Computed values

[BEEF-vdW] monoclinic ZrHf2S2Se4 in C2: hole eff. mass (directional harmonic avg.) = 0.332 m₀
[PET-OMat-S (machine-learned potential)] trigonal PdNiIn3 in P3m1: ΔHf = -0.30 eV atom⁻¹
[vdW-DF3-opt1] cubic Ba2LaPdO6 in Fm-3m: mean atomic volume = 15.5 A^3/atom
[r2SCAN] Cu4Zn2Sn2Se7S in P1, at 1.5 GPa (remark: without LO-TO splitting): ω_max(Γ) = 317 cm-1
[MACE-MPA-0+D3(BJ) (machine-learned potential)] trigonal ZrSn2S5Se in P3m1: B0 = 32 GPa
[LDA] orthorhombic HfRuN2 in Pmma (remark: doubtful: it includes the strain energy of another functional's geometry): ΔHf = -0.92 eV atom⁻¹
[TASK] monoclinic ordered Hg0.5Zn0.5Se0.5S0.5 in Cc, +2.4% uniaxial strain parallel to [010]: calculated min. direct gap = 1.322 eV
[PBEsol] monoclinic Fr6H2Br3Cl in Cm: ΔHf = -1.25 eV atom⁻¹
[SevenNet-0 (machine-learned potential)] tetragonal Ti4RhAu3 in I4/mmm (remark: without LO-TO splitting): ω_max(Γ) = 208 cm-1
[MACE-MPA-0 (machine-learned potential)] orthorhombic MgGaPO in Pca21: mean atomic volume = 16.2 A^3/atom
[mBEEF] monoclinic ordered Cs0.5Rb1.5AuBi in Pm: mean atomic volume = 42.8 A^3/atom
[PBEsol] Rb2LiAgThO4 in Cm: average electron effective mass = 0.68 m₀